Task: estimate the rVV10 result for C20H16Br2 (space group P-1) (-0.75% biaxial strain in the (001) plane) (remark: doubtful).
Answer: electron effective mass 1.49 m_e